First-principles data

formula	system	method	remark	E_act vs. separately adsorbed reactants [eV]
the reaction CH3C(CH)(CH3)NH2* + O* → CH3C(C)(CH3)NH2* + OH* on Ru(0001)	-	rev-vdW-DF2	this method missed its lab check	1.39
the reaction SiCl* + H* → HCl* + Si* on Mo(111)	-	optB88-vdW//rev-vdW-DF2	the same calculation in rev-vdW-DF2 missed its lab check; probably too high; only an estimate, as no saddle converged; a reactant or product has no intact minimum	1.33
CH2CHCHCH2* + O* -> CH2CHCCH2* + OH* on Rh (111)	-	rev-vdW-DF2	this method missed its lab check	1.40
O*-assisted conversion of Ir(acac)2* to Ir(CH3C(O)CC(CH3)O)(acac)* + OH* on Ir(111)	acac: acetylacetonate	rev-vdW-DF2	this method missed its lab check; the barrier may be too low, as DFT didn't follow the whole path	1.44